| crystal | space group | case | theory | remark | surface energy per unit area [J m-2] |
|---|---|---|---|---|---|
| Nb2B | I4/mcm | (332) face | r2SCAN | - | 3.01 |
| HfRh3 | Pm-3m | (221) surface | r2SCAN | - | 2.51 |
| Y3Cu2Al7 | R-3m | (10-11) face | r2SCAN | - | 1.42 |
| Sr2Ru3O10 | C2/m | (100) face | r²SCAN+rVV10 | - | 0.55 |
| SrZn2Sb2 | P-3m1 | (10-12) face | r2SCAN | - | 0.46 |
| NdCo2Ge2 | I4/mmm | (001) surface | r2SCAN | - | 1.37 |
| 1H-CaAlSi | - | (10-11) face | r2SCAN | - | 0.82 |
| Pb2CdBr6 | P-3 | (2-1-12) surface | r²SCAN+rVV10 | - | 0.26 |
| Al3SiCN3 | P3m1 | (10-10) surface | r2SCAN | may be polar | 2.57 |
| CsI7 | Cmcm | (010) face | r²SCAN+rVV10 | perhaps lowered by a distortion | 0.12 |
| Pd7SnSb2 | I4/mmm | (001) face | r2SCAN | - | 0.94 |
| FePO4 | Pbca | (100) face | r²SCAN+U | - | 0.55 |
| Sc4AuGa3 | P4/mmm | (102) face | r²SCAN+rVV10 | - | 1.51 |
| YbAu3 | Pmmn | (001) face | r²SCAN+rVV10 | - | 1.12 |
| MgHg2Te3 | Cc | (101) face | r²SCAN+rVV10 | - | 0.32 |
| Mg2Ir5AlB2 | P4/mbm | (110) face | r2SCAN | - | 2.21 |
| TaGa2 | Cmcm | (021) face | r2SCAN | - | 1.82 |
| MgCuZn | Imma | (211) face | r2SCAN | - | 1.32 |
| CaBiO3 | P21/c | (10-2) face | r²SCAN+rVV10 | - | 0.97 |
| ScZrMnCo3 | R3m | (20-25) surface | r2SCAN | - | 2.17 |
| γ-MoC | - | (11-20) face | r2SCAN | - | 3.56 |
| Rb2KGdI6 | C2 | (131) face | r²SCAN+rVV10 | - | 0.19 |
| ScHf3N | Pm-3m | (111) surface | r2SCAN | - | 1.75 |
| Ca3VN3 | Cmcm | (131) face | r2SCAN | - | 1.18 |